Calculated properties

With r2SCAN+rVV10, we obtain for W(110) on N-ended TaN(0001) (tungsten carbide structure) an ideal work of separation (W_sep) of 5.77 J/m², an adhesion energy Wad (capped at twice the metal's surface energy) of 5.77 J/m², a Young's contact angle of 61.7 ° and an equilibrium interface separation deq of 1.52 Å.
Calculations on the Sc₂Se₃(001) [Fddd]/CuGaSe₂(110) [I4̄2d] interface with r2SCAN+rVV10 yield a separation work of 1.02 J/m², a shortest nearest-neighbor distance across the interface of 2.42 Å and an interfacial dipole energy of -0.336 eV.